| formula | case | method | remark | result |
|---|---|---|---|---|
| elementary step cyclo[CCH(O)CHCHCHCH]* + O* -> cyclo[CCCH(O)CHCHCH]* + OH* on the Ru(10-11) surface | - | r2SCAN+rVV10//rev-vdW-DF2 | not checked against measurements | ΔE_rxn (species adsorbed separately) 0.52 eV |
| SiI3CH2CHCH2* → SiI2CH2CHCH2* + I* step on the Si-terminated PtSi(011) slab (axes b < a < c) | - | rev-vdW-DF2 | not checked against measurements | ΔE_rxn (species adsorbed separately) -1.45 eV |
| the reaction Rh(cod)(Cp)* + O* → Rh(cyclo[CH2CH2CHCHCH2CHCHCH])(Cp)* + OH* on Rh(211) | cod: 1,5-cyclooctadiene | r2SCAN+rVV10//rev-vdW-DF2 | this method puts whole depositions too far uphill; the slab's lower magnetic state isn't used | ΔE_rxn (species adsorbed separately) -1.47 eV |
| elementary step MoO2(C2H5)I* + * → MoO2(C2H4)I* + H* on Mo(110) | - | RPBE//rev-vdW-DF2 | this method puts whole depositions too far uphill | ΔE_rxn (species adsorbed separately) -0.34 eV |
| the reaction Al(CH3CH(CH2)CH3)3F* + TiF3* → Al(CH3CH(CH2)CH3)2F* + Ti(CH3CH(CH2)CH3)F3* on Al-terminated γ-TiAl(110) | - | rev-vdW-DF2 | this method puts whole depositions too far uphill | ΔE_rxn (species adsorbed separately) -0.80 eV |
| Ta(NH)Cl4* → TaNCl4* + H* on the N-terminated ε-TaN(10-11) surface | - | rev-vdW-DF2 | this method puts whole depositions too far uphill; a bond is so stretched that an adsorbate may be little more than its pieces | ΔE_rxn (species adsorbed separately) 0.30 eV |
| the reaction CN* → C* + N* on Si-terminated CoSi2(111) | - | RPBE//rev-vdW-DF2 | not checked against measurements; the surface itself rearranges | ΔE_rxn (species adsorbed separately) 1.94 eV |
| RhCl(CO)2* + AlCl2* → Rh(CO)2* + AlCl3* step on the (110) surface of RhAl with mixed Al/Rh termination | - | rev-vdW-DF2 | this method puts whole depositions too far uphill | ΔE_rxn (species adsorbed separately) -0.57 eV |
| pristine TiN(100) | reaction RuCp2 → C10H9Ru* + H* (by C-H scission, with the H going to the surface's N; RuCp2 = bis(cyclopentadienyl)ruthenium) at a full inhibitor layer of ethanol (bound by EtOH → C2H5O* + ½ H2; 6.7 per nm²), less one molecule per cell,, cell footprint 1.78 nm² | optB88-vdW//r2SCAN+rVV10 | not checked against measurements | reaction energy before product desorption, relative to the separated reactants 1.61 eV |
| hydroxylated m-ZrO2(-111) with 4.5 bridging OH/nm² | reaction MoCl5 → MoCl4* + Cl* at a full inhibitor layer of bis(dimethylamino)dimethylsilane (bound by SiMe2(NMe2)2 + H* → SiC4H12N* + C2H7N; 2.3 per nm²), less one molecule per cell,, cell footprint 1.33 nm² | optB88-vdW//r2SCAN+rVV10 | not checked against measurements; in the adsorbed product the ligand only bridges to the surface; other bonds change too | reaction energy before product desorption, relative to the separated reactants -3.24 eV |
| surface reaction SiClOCH(CH2N(CH3)2)(CH3)(ads) → SiOCH(CH2N(CH3)2)(CH3)(ads) + Cl(ads) on δ-Ni2Si(100) (Ni termination, b < a < c setting) | - | r2SCAN+rVV10//rev-vdW-DF2 | not checked against measurements | ΔE_rxn (species adsorbed separately) -0.20 eV |
| W(110) (clean surface) | reaction MoCl5 → MoCl4* + Cl* at a full inhibitor layer of dichlorodimethylsilane (bound by SiMe2Cl2 → SiC2H6* + 2 Cl*; 2.0 per nm²), cell footprint 1.48 nm² | rev-vdW-DF2//r2SCAN+rVV10 | not checked against measurements; the inhibitors move aside, over an unknown barrier | reaction energy before product desorption, relative to the separated reactants -3.78 eV |